Simulation summary

When the (101̄0) surface of BaSr (No. 164) (11.0 Å film) is calculated with WC, the vacuum work function is 2.39 eV.
When Se_P (site 1 of 4) in Ga₅AlP₆ (No. 25) (1 in 12) is calculated with HSE, the substitution energy is 0.98 eV.
When MgCd₂STe₂ (No. 8) is calculated with r²SCAN, the formation energy is -0.83 eV per atom.
We ran HSE on Ta₂MoFe (No. 225) and found that its D(E) averaged from about 0.2 eV below to about 0.2 eV above EF is 0.237 states/eV per atom.
When P_Cu in chalcopyrite CuBSe₂ (1 in 8) is calculated with DD-r2SCANH (remark: doubtful), the calculated width of the largest electronic gap close to EF is 1.573 eV.
When a (001) surface slab of MgScPt (about 8 Å thick (on the ordered crystal's own axes), with Hf for the outermost Sc) is calculated with BLYP, the vacuum work function is 3.53 eV.
When neutral Va_S (site 4 of 5) in Ti₂Mo₂S₅Te₃ (No. 156) (36-atom cell, from the pure elements) is calculated with r2SCAN+SOC (remark: doubtful: it includes the strain energy of another functional's geometry), the defect formation enthalpy ΔHf is 3.15 eV.
When a (001) surface slab of TbScGe (about 8 Å thick, with Y for the outermost Tb) is calculated with HSE, the vacuum work function is 2.59 eV.
When neutral Va_Ta (site 2 of 3) in VTa₃NbC₅ (No. 160) (40-atom cell) is calculated with GGA-PBEsol, the D(E) averaged from about 0.4 eV below to about 0.4 eV above EF is 0.330 states/eV per atom.
When I substituting for Se in a sheet of Sn2S3Se (1 in 6) is calculated with HSE, the vacuum work function is 5.25 eV.
When Ti₇FeIn₄N₄ (No. 187) (far pair) is calculated with HSE, the D(E) averaged from about 0.4 eV below to about 0.4 eV above EF is 0.317 states/eV per atom, the degree of spin polarisation around EF is -8.71 %, the total spin magnetic moment of the cell is 6.002 μB and the maximum site-projected spin moment is 3.102 μB.
When the (100) surface of MgZr₂Sn (No. 139) (6.5 Å film) is calculated with r²SCAN, the D(E) averaged from about 0.2 eV below to about 0.2 eV above EF is 0.834 states/eV per atom.
We ran PET-MAD-S 1.6 (machine-learned potential) on the (001) surface of Nb₂W₈Mo (No. 12) (6.8 Å film) and found that its surface energy is 3.60 J m⁻².
When neutral Se_In in In₂TeSe (No. 166) (28-atom cell, from the pure elements) is calculated with PET-MAD-S 1.6 (machine-learned potential), the defect formation enthalpy ΔHf is 1.21 eV.
We ran GGA-PBEsol on N_As (site 7 of 8) in In₂GaBAs₄ (No. 6) (1 in 16) and found that its substitution energy is 0.85 eV.
When ZnSnSbBi (No. 160) is calculated with MACE-MPA-0 (machine-learned potential), the G_Hill is 8.12 GPa, the E_VRH is 22.69 GPa, the elastic tensor component C11 is 50.27 GPa, the elastic tensor component C12 is 32.61 GPa, the elastic tensor component C13 is 27.81 GPa and the elastic tensor component C33 is 55.99 GPa.
When the (100) surface of HgSn₃SbAs (No. 11) (8.7 Å film) is calculated with GGA-PBEsol, the surface energy is 0.36 J m⁻².
We ran Stillinger-Weber (force field) on Hg2Cd3S3Te2 (Cm) and found that its mean atomic volume is 28.1 A^3/atom.
We ran r²SCAN on Mg₂Zn₄S₅Se (No. 1) and found that its electron band mass is 0.22 m0.
When the (010) surface of LaCrSe₃ (No. 62) (7.9 Å film) is calculated with r²SCAN, the electron affinity (EA) is 4.51 eV.
We ran HSE on Al₂W₅ (No. 166) and found that its formation energy is 0.11 eV per atom.
When the (100) surface of KNa₂VO₄ (No. 121) (11.5 Å film) is calculated with r²SCAN, the calculated minimum vertical band gap is 3.933 eV.
We ran GGA-PBEsol on the (112̄0) surface of Ru₇Co (No. 187) (6.7 Å film) and found that its net magnetic moment μ is 0.17 μ_B/atom.
We ran LDA on Ag_Cd in chalcopyrite cadmium tin diphosphide (No. 122) (1 in 8) and found that its substitution energy is 0.97 eV.